| Compound | Case | Functional | Remark | Quadrupole coupling C_Q of ¹⁷O [MHz] |
|---|---|---|---|---|
| amorphous InGaZnO4 | O atom (bonded to 2 Ga and 2 Zn; to 1 In, 1 Ga and 1 Zn without the defect; 3.38 Å from the defect) at interstitial H (charge -1; as a hydroxyl; nearest metals Zn at 2.4 Å, Zn at 2.4 Å, Zn at 2.5 Å, In at 2.7 Å and Ga at 2.8 Å) | HSE06 on r²SCAN geometries | such values missed their lab check; a learned potential made the glass; metals trap two of the electrons, and in HSE06 such forms are almost never as stable as charge +1; includes a lasting rearrangement of the glass | -4.40 |